At the DFT-HSE06 level, cubic Cd6PdO8 (Fm-3m) shows a theoretical band gap of 1.56 eV.
At the r2SCAN+rVV10 level, ZnAu2SnTe3S (Cm) shows a theoretical band gap of 0.00 eV.
At the GW (G₀W₀@HSE06) level, CdGaSbTe (R3m) (start: HSE06) shows a theoretical band gap of 0.92 eV.
According to DFT-HSE06, orthorhombic Pb2Nb2O7 (Cmc2_1) has a theoretical band gap of 3.82 eV.
According to DFT-r2SCAN, tetragonal AgMg2AlSe4 (I-42m) has a theoretical band gap of 2.38 eV.
According to G0W0 with spin-orbit coupling, trigonal Bi2In2Se5 (P3m1) has a theoretical band gap of 0.43 eV.
According to DFT-r2SCAN, Ni3CuO (Pm-3m) has a theoretical band gap of 0.00 eV.
According to DD-r2SCANH with spin-orbit coupling, Ba(SCN)2 (C2/c) has a theoretical band gap of 6.45 eV.
At the DFT-HSE06 level, orthorhombic Rb2InGe4As7 (Amm2) shows a theoretical band gap of 0.00 eV.
According to DFT-HSE06, trigonal InGeS3 (P-31m) has a theoretical band gap of 2.02 eV.
According to DFT-HSE06, monoclinic lanthanum phosphate (P2_1/c) has a theoretical band gap of 7.50 eV. Experimentally, it has a band gap of 8.7 eV.
At the HSE06+D3 level, tetragonal Ga4SnSb2Te (I-42m) shows a theoretical band gap of 1.00 eV.
According to DFT-HSE06, tetragonal Cd2OTe (I-42d) has a theoretical band gap of 0.44 eV.
At the DFT-HSE06 level, triclinic NiAsO3 (P1) shows a theoretical band gap of 4.18 eV.
According to DFT-HSE06, TlCl2 (I41/a) has a theoretical band gap of 2.97 eV.
According to DD-r2SCANH with spin-orbit coupling, rhombohedral Bi2SeS2 (R-3m) has a theoretical band gap of 0.66 eV.